Calculated properties

At the r²SCAN+rVV10 shifted to the HSE06 gap level, AlSiSe3 in P-31m shows a long-wavelength limit of the optical refractive index n_∞ of 2.69, an electronic contribution to the dielectric constant of 7.24, a n(589 nm) of 2.89, a Δn (long-wavelength limit) of 0.386, a Δn(589 nm) of 0.488 and a lowest photon energy with direct absorption coefficient α_dir ≥ 1 μm⁻¹ of 2.99 eV.
At the r²SCAN shifted to the HSE06 gap level, CaMgNbO4F in C2/c shows a long-wavelength limit of the optical refractive index n_∞ of 1.81, an electronic contribution to the dielectric constant of 3.27, a n(589 nm) of 1.84, a Δn (long-wavelength limit) of 0.032, a Δn(589 nm) of 0.033 and an Abbe coefficient of 43.
According to r²SCAN+rVV10 shifted to the HSE06 gap, BaSrSbI in R3m has a long-wavelength limit of the optical refractive index n_∞ of 2.46, an electronic contribution to the dielectric constant of 6.06, a n(589 nm) of 2.98, a Δn (long-wavelength limit) of 0.021, a Δn(589 nm) of 0.195 and a lowest photon energy with direct absorption coefficient α_dir ≥ 1 μm⁻¹ of 1.93 eV.
According to r²SCAN shifted to the HSE06 gap, PaPu2O8 in P1 has a long-wavelength limit of the optical refractive index n_∞ of 2.16, an electronic contribution to the dielectric constant of 4.65, a n(589 nm) of 2.26, a Δn (long-wavelength limit) of 0.046, a Δn(589 nm) of 0.054 and a lowest photon energy with direct absorption coefficient α_dir ≥ 1 μm⁻¹ of 2.51 eV.
At the r²SCAN+U shifted to the HSE06 gap level, CsK2Mo3F12 in R-3m shows a long-wavelength limit of the optical refractive index n_∞ of 1.51, an electronic contribution to the dielectric constant of 2.29, a n(589 nm) of 1.53, a Δn (long-wavelength limit) of 0.036, a Δn(589 nm) of 0.037 and an Abbe coefficient of 49.
According to r²SCAN+U+rVV10 shifted to the HSE06 gap, CaCoCl4 in Cmcm has a long-wavelength limit of the optical refractive index n_∞ of 1.71, an electronic contribution to the dielectric constant of 2.93, a n(589 nm) of 1.74, a Δn (long-wavelength limit) of 0.034, a Δn(589 nm) of 0.037 and an Abbe coefficient of 40.
At the r²SCAN shifted to the HSE06 gap level, CaCu3(P2O7)2 in P21/c shows a long-wavelength limit of the optical refractive index n_∞ of 1.71, an electronic contribution to the dielectric constant of 2.91, a n(589 nm) of 1.73, a Δn (long-wavelength limit) of 0.055, a Δn(589 nm) of 0.061 and an Abbe coefficient of 38.
According to r²SCAN shifted to the HSE06 gap, Na3Ba2NpO6 in C2/m has a long-wavelength limit of the optical refractive index n_∞ of 1.82, an electronic contribution to the dielectric constant of 3.30, a n(589 nm) of 1.85, a Δn (long-wavelength limit) of 0.084, a Δn(589 nm) of 0.094 and an Abbe coefficient of 28.
At the r²SCAN+rVV10 shifted to the HSE06 gap level, Li2TlAsBr6 in R-3 shows a long-wavelength limit of the optical refractive index n_∞ of 2.18, an electronic contribution to the dielectric constant of 4.73, a n(589 nm) of 2.33, a Δn (long-wavelength limit) of 0.039, a Δn(589 nm) of 0.045 and an Abbe coefficient of 9.1.
At the r²SCAN shifted to the HSE06 gap+SOC level, Sb3AsTe6 in P21/m shows a long-wavelength limit of the optical refractive index n_∞ of 5.32, an electronic contribution to the dielectric constant of 28.3, a n(589 nm) of 4.69, a Δn (long-wavelength limit) of 1.319, a Δn(589 nm) of 0.979 and a lowest photon energy with direct absorption coefficient α_dir ≥ 1 μm⁻¹ of 0.46 eV.
At the r²SCAN+U shifted to the HSE06 gap level, vanadium oxydifluoride in P21/c shows a long-wavelength limit of the optical refractive index n_∞ of 1.79, an electronic contribution to the dielectric constant of 3.21, a n(589 nm) of 1.83, a Δn (long-wavelength limit) of 0.469, a Δn(589 nm) of 0.508 and an Abbe coefficient of 31.
At the r²SCAN+rVV10 shifted to the HSE06 gap level, Al2SeS2 in C2/m shows a long-wavelength limit of the optical refractive index n_∞ of 2.37, an electronic contribution to the dielectric constant of 5.60, a n(589 nm) of 2.47, a Δn (long-wavelength limit) of 0.105, a Δn(589 nm) of 0.123 and an Abbe coefficient of 17.
At the r²SCAN+rVV10 shifted to the HSE06 gap level, C6H7NO3 in P21/m shows a long-wavelength limit of the optical refractive index n_∞ of 1.69, an electronic contribution to the dielectric constant of 2.86, a n(589 nm) of 1.72, a Δn (long-wavelength limit) of 0.330, a Δn(589 nm) of 0.370 and an Abbe coefficient of 29.
According to r²SCAN+rVV10 shifted to the HSE06 gap, BaGeS3 in P21/c has a long-wavelength limit of the optical refractive index n_∞ of 2.25, an electronic contribution to the dielectric constant of 5.08, a n(589 nm) of 2.35, a Δn (long-wavelength limit) of 0.136, a Δn(589 nm) of 0.169 and an Abbe coefficient of 17.
According to r²SCAN+U+rVV10 shifted to the HSE06 gap, MnPtCl6 in C2 has a long-wavelength limit of the optical refractive index n_∞ of 2.07, an electronic contribution to the dielectric constant of 4.29, a n(589 nm) of 2.18, a Δn (long-wavelength limit) of 0.049, a Δn(589 nm) of 0.061 and a lowest photon energy with direct absorption coefficient α_dir ≥ 1 μm⁻¹ of 2.84 eV.
According to r²SCAN+rVV10 shifted to the HSE06 gap, TlGeBrF2 in P21/m has a long-wavelength limit of the optical refractive index n_∞ of 2.00, an electronic contribution to the dielectric constant of 3.99, a n(589 nm) of 2.08, a Δn (long-wavelength limit) of 0.279, a Δn(589 nm) of 0.350 and an Abbe coefficient of 17.
At the r²SCAN shifted to the HSE06 gap level, Sr3W2O9 in R-3c shows a long-wavelength limit of the optical refractive index n_∞ of 2.03, an electronic contribution to the dielectric constant of 4.12, a n(589 nm) of 2.07, a Δn (long-wavelength limit) of 0.111, a Δn(589 nm) of 0.121 and an Abbe coefficient of 33.
According to r²SCAN+rVV10 shifted to the HSE06 gap, C12H14N6Ni in P-1 has a long-wavelength limit of the optical refractive index n_∞ of 1.72, an electronic contribution to the dielectric constant of 2.97, a n(589 nm) of 1.76, a Δn (long-wavelength limit) of 0.286, a Δn(589 nm) of 0.307 and an Abbe coefficient of 31.
According to r²SCAN shifted to the HSE06 gap, alpha-cadmium sulphate has a long-wavelength limit of the optical refractive index n_∞ of 1.71, an electronic contribution to the dielectric constant of 2.92, a n(589 nm) of 1.72, a Δn (long-wavelength limit) of 0.006, a Δn(589 nm) of 0.006 and an Abbe coefficient of 67.
At the r²SCAN+U shifted to the HSE06 gap level, Rb3Ba2UO6 in C2/m shows a long-wavelength limit of the optical refractive index n_∞ of 1.84, an electronic contribution to the dielectric constant of 3.39, a n(589 nm) of 1.88, a Δn (long-wavelength limit) of 0.052, a Δn(589 nm) of 0.058 and an Abbe coefficient of 33.
At the r²SCAN shifted to the HSE06 gap+SOC level, K2TlBr3 in Immm shows a long-wavelength limit of the optical refractive index n_∞ of 1.83, an electronic contribution to the dielectric constant of 3.35, a n(589 nm) of 1.89, a Δn (long-wavelength limit) of 0.051, a Δn(589 nm) of 0.075 and an Abbe coefficient of 18.
At the r²SCAN+U shifted to the HSE06 gap level, Ba2UF8 in I4/mmm shows a long-wavelength limit of the optical refractive index n_∞ of 1.48, an electronic contribution to the dielectric constant of 2.18, a n(589 nm) of 1.48, a Δn (long-wavelength limit) of 0.007, a Δn(589 nm) of 0.007 and an Abbe coefficient of 78.
According to r²SCAN+rVV10 shifted to the HSE06 gap, CaEuBr4 in P2/m has a long-wavelength limit of the optical refractive index n_∞ of 1.74, an electronic contribution to the dielectric constant of 3.04, a n(589 nm) of 1.78, a Δn (long-wavelength limit) of 0.062, a Δn(589 nm) of 0.078 and an Abbe coefficient of 26.
At the r²SCAN shifted to the HSE06 gap level, La3Ga5NbO14 in C2 shows a long-wavelength limit of the optical refractive index n_∞ of 1.97, an electronic contribution to the dielectric constant of 3.88, a n(589 nm) of 2.14, a Δn (long-wavelength limit) of 0.108, a Δn(589 nm) of 0.437 and a lowest photon energy with direct absorption coefficient α_dir ≥ 1 μm⁻¹ of 2.23 eV.